Computed values

cation-codoped polar orthorhombic HfO2 containing Si (3.12% of cation sites) and Ti (3.12% of cation sites), zero stress, one Hf30SiTiO64 special quasirandom structure (SQS) by r2SCAN+rVV10 → mean Bader charge on Si atoms 3.29 e, mean Bader charge on Hf atoms 2.73 e, mean Bader charge on Ti atoms 2.36 e, mean Bader charge on O atoms -1.37 e
Ti at the Σ7(321)[-111] symmetric tilt GB in bcc Mo, dopant on Mo site, 2.69 dopant atoms/nm² by PBEsol + Landauer transport (remark: the same calculation in r2SCAN missed its lab check on pure metals' clean boundaries; the solute hardly binds there; the solute's site lies off the boundary plane; may not be converged) → ΔγGB (specific resistance change from the clean GB) 0.094 fΩ m², resistance–area product (RA) 0.833 fΩ m², mean probability of electron backscattering at the interface 50.6 %, Landauer conductance divided by cross-sectional area 0.6082 ×10¹⁵ S/m²
RhCl3 adsorbed on Rh(111) by rev-vdW-DF2 (remark: this method missed its lab check on binding energies; some starts fell apart, so it may be short-lived) → harmonic Gibbs free energy of adsorption at 10 Pa and 200 °C -3.54 eV, harmonic Gibbs free energy of adsorption at 10 Pa and 300 °C -3.27 eV, harmonic Gibbs free energy of adsorption at 10 Pa and 400 °C -3.00 eV
aqueous conversion of [Zr(HPO4)(H2PO4)(OH)(H2O)5] (dodecahedral, singlet, ligand bound by 2 phosphoryl O, protonated at phosphoryl O ×3) to [Zr(HPO4)(H2PO4)(OH)(H2O)4] (capped trigonal prismatic, singlet, ligand bound by 2 phosphoryl O, protonated at phosphoryl O ×3), balanced by liquid water; ligand, in any protonation state: phosphate by ωB97M-V/SMD//B3LYP-D4 with 12 explicit outer waters and a learned potential's vibrations (remark: not checked against measurements; unsure by about 10 kJ/mol) → standard Gibbs free energy change at 25 °C 1.0 kJ mol⁻¹
a-InGaZnO4 (low density, 5.53 g/cc), In atom (bonded to 5 O; to 6 O without the defect; 2.47 Å from the defect) at an O vacancy (charge +2; the missing O was bonded to 2 In and 1 Ga; nearest metals In at 2.5 Å, Ga at 3.0 Å, In at 3.0 Å, Zn at 3.1 Å and In at 3.3 Å) by HSE06 on r2SCAN geometries (remark: such values missed their lab check, which had only other elements; a learned potential made the glass) → quadrupole coupling constant C_Q of ¹¹⁵In 257 MHz
amorphous ZrO2 on amorphous Al2O3, Zr atom (bonded to 6 O at 1.99 to 2.61 Å; 2.2 Å from the defect's centre; 0.6 Å into the amorphous ZrO2 from the interface) at an O vacancy (charge +2; 0.3 Å into the amorphous Al2O3 from the interface) in a stack by r2SCAN ΔSCF on HSE06 geometries (remark: atoms' shifts narrowly missed their lab check; one small model of the interface; includes a wider rearrangement of the stack; atoms move off their sites; the defect has rebonded away from its first site; not converged with the cell's size) → Zr 3d core-level shift relative to the same atom in the defect-free structure 0.56 eV
3-atom tungsten cluster supported on the bare (10-10) surface of wurtzite ZnO, most stable horizontal arrangement by r2SCAN+rVV10 → smallest W-W separation within the cluster 2.34 Å, shortest adsorbate–O(surface) distance 1.94 Å, Bader charge transfer from the cluster to the support (positive when the cluster loses electrons) 0.99 e, Hirshfeld-partitioned net spin moment on the supported cluster 1.7 Bohr magnetons, cluster adhesion energy referenced to the unrelaxed gas-phase cluster in its supported shape (positive means bound) 6.57 eV
orthorhombic molybdenum boron carbide (Mo2BC) (Cmcm, No. 63), after r2SCAN structural relaxation, unit cell with c < a < b by r2SCAN meta-GGA (remark: the lattice has imaginary phonons at 295 K in one or more functionals) → G/A (ballistic) across (001) 0.768 ×10¹⁵ S/m², G/A (ballistic) across (100) 0.788 ×10¹⁵ S/m², G/A (ballistic) across (010) 0.412 ×10¹⁵ S/m², G/A (ballistic) across (110) 0.780 ×10¹⁵ S/m², G/A (ballistic) across (101) 0.761 ×10¹⁵ S/m², G/A (ballistic) across (011) 0.761 ×10¹⁵ S/m²
Cl adatom on Cu(110), Cl at 1.8 at./nm², strongest binding site by RPBE on rescaled rev-vdW-DF2 geometries (remark: the same calculation in rev-vdW-DF2 missed its lab check on pure metals) → adsorption energy (Cl taken from gaseous HCl minus ½ H2, negative if exothermic) -0.99 eV
the reaction cyclo[C(CH2CH3)CH2CH2CH2CH2]* → cyclo[C(CH2CH3)CH2CH2CH2CH]* + H* on Ru(10-11) by rev-vdW-DF2 (remark: not checked against measurements) → reaction energy E_rxn, non-interacting separate adsorbates -0.76 eV
gas-phase ion-pair formation e⁻ + ZrCl2(NMe2) → ZrCl2⁺ + NMe2⁻ + e⁻ by PBE0-D3(BJ)//ωB97X-D3(BJ) (remark: not checked against measurements) → thermodynamic threshold energy at 0 K 10.84 eV
elementary step Ir(CH2CHCH2)(CO)3* + O* → Ir(CO)3* + CH2CH(CH2)O* on Ir(211) by optB88-vdW//rev-vdW-DF2 (remark: the same calculation in rev-vdW-DF2 missed its lab check; the barrier may be far too high, as the path may not begin at the reactant's lowest pose; only an estimate, as no saddle converged; further bonds break past the saddle) → activation energy Ea (reference: reactants adsorbed separately) 1.36 eV
AlCl3 adsorbed on diamond(111), with one H on each top C atom, coverage 1.14 per nm², intact by r2SCAN+rVV10 → Bader charge on the adsorbate (net, positive for electron loss) -0.03 e, ΔE_vac on adsorption 0.55 eV
amorphous multicomponent oxide with In, Ga and Zn cations in a mole ratio of 3:1:2, O atom (bonded to 3 In and 1 Zn at 1.92 to 2.23 Å), quenched, defect-free, sample ID 1 by LAK on r2SCAN geometries (remark: such values missed their lab check; a learned potential made the glass; the sign means little, as η is near 1) → ¹⁷O quadrupole coupling constant (C_Q) 1.42 MHz
amorphous multicomponent oxide with In, Ga and Zn cations in a mole ratio of 2:1:1, In atom (bonded to 5 O; 2.76 Å from the defect) at an O vacancy holding two H (charge +2; as one H on metal and a hydroxyl; the missing O was bonded to 3 In; nearest metals In at 1.9 Å, In at 2.1 Å, In at 2.3 Å, In at 3.1 Å and Ga at 3.3 Å) by r2SCAN meta-GGA (remark: such values missed their lab check, which had only other elements; a learned potential made the glass) → quadrupole coupling constant C_Q of ¹¹⁵In -207 MHz, EFG asymmetry parameter η 0.36
amorphous multicomponent oxide with In, Ga and Zn cations in a mole ratio of 5:1:6, O atom (bonded to 3 In and 1 Zn at 2.01 to 2.29 Å), quenched, defect-free, sample ID 2 by r2SCAN with semicore states (remark: such values missed their lab check; a learned potential made the glass) → ¹⁷O quadrupole coupling constant (C_Q) 2.13 MHz